Simulation summary

Compound	Symmetry	System	Theory	Surface energy [J/m²]
NbPS	Immm, No. 71	(011) surface	r2SCAN+rVV10	0.7
Al2TeO6	Pnma, No. 62	(101) surface, alternative termination	r2SCAN	1.3